First-principles data

## Ba2 I1 Sb1 (space group P4/mmm)
PET-MAD-S 1.6 (machine-learned potential) results
volume: 44.1 Å³/atom

## Co1 Fe1 Ni1 (space group I4mm), at 16 GPa
DFT-PBE results
electronic density of states at the Fermi level N(EF): 1.168 states/eV per atom
average Fermi velocity: 2.618 10⁵ m/s
spin polarization ratio near the Fermi energy: -67.16 %
largest atomic spin magnetic moment: 2.426 μB

## ZnSiN2 (space group P-6m2)
vdW-DF results
volume: 12.5 Å³/atom

## SnSi3Se8 (space group Pmmm)
MACE-MPA-0 (machine-learned potential) results
softest optical mode frequency at q = 0 (negative if unstable): -213.0 1/cm